{"compound": "BeMgSn2As4", "space_group": "I-42m", "method": "HSE06", "mean atomic volume [Å³/atom]": 24.7}
{"compound": "ZrNb2N", "space_group": "P4/nmm", "method": "r2SCAN", "mean atomic volume [Å³/atom]": 15.4}